DFT results

At the r²SCAN level, HfTi3C2Sb2 (P3m1) shows a Vzz(Hf) of 9.98 ×10²¹ V/m², a Hf quadrupolar asymmetry parameter ηQ of 0.00, a modulus of the hafnium nuclear quadrupole coupling e²Qq/h of 813 MHz and a frequency of the uppermost Hf NQR line of 174 MHz.
At the r2SCAN+rVV10 level, RbCaICl2 (P4/mmm) shows a mean Bader atomic volume of rubidium of 32.7 Å³, a mean Bader atomic volume of calcium of 13.0 Å³, a mean Bader atomic volume of iodine of 53.4 Å³ and a mean Bader atomic volume of chlorine of 37.7 Å³.
At the r2SCAN+rVV10 level, ScSBr (Pmmn) shows a hole effective mass along [100] of 0.39 mₑ, a hole effective mass along [010] of 0.69 mₑ and a hole effective mass along [001] of 4.6 mₑ.
According to r2SCAN+rVV10, C15H18N2O (P1) has an electron effective mass m* of 2.60 mₑ.
At the r2SCAN+U+rVV10 level, Mn2RhI6 (C2/m) shows an electron mass parallel to the b-axis of 3.6 mₑ, an electron effective mass me* at 16° from the (001) normal of 4.4 mₑ and a me* at 16° from a of 17 mₑ.
At the r²SCAN level, CaLaY2 (R-3m) shows a formation energy per atom of 0.08 eV per atom.
At the r²SCAN level, Sr2Pd2Au (Immm) shows an interband imaginary permittivity ε″ at 3 eV of 7.5 and an interband imaginary permittivity ε″ at 5 eV of 5.1.
At the r²SCAN level, Ca7RhN6 (Ibam) shows an elastic modulus c11 of 188 GPa, an elastic modulus c12 of 51.8 GPa, an elastic modulus c13 of 44.7 GPa, an elastic modulus c22 of 197 GPa, an elastic modulus c23 of 51.4 GPa and an elastic modulus c33 of 134 GPa.
According to r²SCAN, SrRhInSn (R3m) has a calculated electronic band gap Eg with SOC included of 0.00 eV.
At the r²SCAN level, Mg3Ag4Al (R-3m) shows a real part of the dielectric constant at a wavelength of 633 nm of -3.0 and an Im(ε) at 633 nm of 22.
According to r²SCAN, Sr2InRuO6 (Fm-3m) has a calculated minimum direct energy gap of 1.46 eV.
At the r2SCAN+U level, Ba3Fe2AlO9 (P-3m1) shows an interband imaginary permittivity ε″ at 3 eV of 7.3 and an interband imaginary permittivity ε″ at 5 eV of 0.41.